Calculated properties

With r2SCAN meta-GGA, we obtain for an O atom (bonded to 2 Ga and 1 Zn; 3.90 Å from the defect) at interstitial H (charge +1; as a hydroxyl; nearest metals Ga at 2.4 Å, Zn at 2.5 Å, In at 2.7 Å, Ga at 2.8 Å and In at 3.1 Å) in amorphous form of InGaZnO4 (remark: not checked against measurements; a learned potential made the glass; without the cell's charged background, about 0.2 eV higher per unit of positive charge; with the core hole its sign may differ) an O 1s BE shift (initial state only) vs. mean O BE of the defect-free film of 0.13 eV and an initial-state contribution to the O 1s binding energy shift, referenced to the same atom with no defect present of 0.06 eV.